Simulation summary

| Crystal | Space group | Theory | net spin moment [μB/atom] |
|---|---|---|---|
| ZrNiIr | P63/mmc | DFT-r2SCAN | 0.00 |
| Si₃N₄ | P6/m, no. 175 | DFT-r2SCAN | 0.00 |
| Sc₁₅N₁₇ | P4/mmm, no. 123 | r2SCAN+rVV10 | 0.00 |
| MgAlHf₂N₄ | P4/mmm, no. 123 | DFT-r2SCAN | 0.00 |
| Al₄B₆O₁₅ | R3, no. 146 | DFT-r2SCAN | 0.00 |
| PtCu2Be8Zn | R3m | DFT-r2SCAN | 0.00 |
| NaLiPbPt₂Ir₄B₇N₇Te₁₂ | P3, no. 143 | r2SCAN+rVV10 | 0.00 |
| Ca₃SiO | I4₁/a, no. 88 | r2SCAN+rVV10 | 0.00 |
| MgSi₂B₁₂ | Pbam, no. 55 | HSEsol | 0.00 |
| Ba4Zr3O8Se2 | I4/mmm | DFT-r2SCAN | 0.00 |
| ThTi2O6 | C2/m | DFT-HSE06 | 0.00 |
| SrBi3 | Pm-3m | r2SCAN+rVV10 | 0.00 |